Calculated properties

crystal & space group & theory & Ni NQCC (absolute value) [MHz] & max. NQR freq. (Ni) [MHz] & principal component of the electric field gradient at the phosphorus site [×10²¹ V/m²] & asymmetry parameter η of the P EFG tensor \\
\hline
SrNiAuP & P4/nmm & DFT-r2SCAN & 3.49 & 1.74 & 0.24 & 0.00 \\